SeTeZr [P3m1], 2D sheet, 3L; PBE+D3(BJ); mean distance to the nearest neighbour 2.751 Å; height between the outermost atoms 16.14 Å; mean spacing of the layers 6.355 Å
ZrTiO4 [C2/m]; rigid-ion Morse (force field); volume 12.8 Å³/atom
GeSi3C [Cm], (010) surface, 7.1 Å film; PBEsol; mean distance to the nearest neighbour 2.006 Å; distance between the film's outermost nuclei 6.083 Å; shortest distance between two atoms 1.785 Å
1T-Te₂Ti, 2D sheet, layer number N = 1; rev-vdW-DF2; energy of formation -0.62 eV/atom
Co2NiAl [I4/mmm], (100) surface, 5.3 Å film; PBEsol; mean distance to the nearest neighbour 2.438 Å; distance between the film's outermost nuclei 3.652 Å; shortest distance between two atoms 2.416 Å
Cu₃Pt [Pmmm], (110) slab, d_slab = 8.7 Å; PBE; work function 5.01 eV
chalcopyrite MgSnAs2 [I-42d], (110) surface, 4.3 Å film; PBE; electron affinity 4.15 eV
Ag₂GeO₃ [Pmmn]; r²SCAN (remark: doubtful); density of states within about 0.4 eV of the Fermi level 0.060 states/eV per atom
Ru₂SiZn [P4/mmm]; PET-OMAD-S (machine-learned potential); energy of formation -0.39 eV/atom
GeSeSnTe [R3m], (112̄0) slab, d_slab = 6.3 Å; HSE06@PBE; calculated band gap 0.70 eV
CSn [P3m1], (112̄0) slab, d_slab = 5.3 Å; LDA; density of states within about 0.2 eV of the Fermi level 0.423 states/eV per atom
rock-salt ClNa [Fm3̄m], (110) slab, d_slab = 4.0 Å; revPBE; ionization energy 6.41 eV; vs expt.: ClNa (Fm-3m): ionisation energy 8.54 eV (photoelectric threshold)